hexagonal AgNbMo2Te6 [P63/mcm] | r²SCAN+rVV10 | shear modulus: 22 GPa | Young's modulus: 57 GPa
tetragonal AgAuIn2S4 [I-4] | r2SCAN meta-GGA | net moment: 0.00 μB/atom